Crystal, Case, Method, Remark, Result
F-on-N substitution close to the Al2O3/GaN(0001) heterointerface, "d = 0.4 Å into GaN, interface 1: Ga-polar GaN(0001)/Al2O3", HSE06, one site in one model; a metastable level; includes a wider rearrangement of the stack; this method missed its lab check, (+1/0) charge transition level above the VBM of GaN 1.80 eV; (-1/-2) charge transition level above the VBM of GaN 3.00 eV
C on Ga's site with added H near the interface of Si3N4 on the polar faces of GaN, "d = 5.7 Å into GaN, interface 1: Ga-polar GaN(0001)/Si3N4", r2SCAN, one site in one model; a metastable level in HSE06; the passivant doesn't stay bonded at the defect; the same calculation in HSE06 missed its lab check, (+2/+1) charge transition level above the VBM of GaN 1.77 eV; (+1/0) charge transition level above the VBM of GaN 1.60 eV
gallium vacancy near the interface of Al2SiO5 with the (0001) surface of GaN, "6.1 Å into GaN from interface 1, Ga-face GaN (0001) / Al2SiO5, 4-fold N coordination", HISS, one site in one model; a metastable level in HSE06; the defect moves or rebonds away from this site; not converged with the cell's size; the same calculation in HSE06 missed its lab check, (+3/+2) charge transition level above the VBM of GaN 1.36 eV
interstitial H atom near the interface of SiO2 with GaN(1-100), "depth of 0.1 Å in amorphous SiO2 from interface 1, 1 N neighbor(s) in charge state +1, 1 N neighbor(s) in charge state -1", HISS, "one site in one model; the H stays a proton, with its electrons on the stack's own atoms; its depth differs with its charge; the same calculation in HSE06 missed its lab check", (+1/0) charge transition level above the VBM of GaN 3.32 eV